Computed values

Formula	Symmetry	System	Theory	Formation energy [eV/atom]
Cu$_{5}$O$_{4}$F	P6/mmm, no. 191	-	DFT-r2SCAN	-0.71
Ti$_{2}$TaC	P2$_{1}$/m, no. 11	without spin polarization	DFT-r2SCAN	-0.51
Mg$_{3}$Ga$_{2}$N$_{4}$	C2/m, no. 12	-	DFT-r2SCAN	-0.60
HfAsTe	Immm, no. 71	-	DFT-r2SCAN	-0.90